* Zr2SnGeO8 [I-42m]: rigid-ion Morse (force field) (remark: doubtful: the cell and its end members may not have kept one structure) ΔE_mix vs. I4̄2m Zr₃GeO₈ and I4̄2m Sn₃GeO₈ 24.05 meV atom⁻¹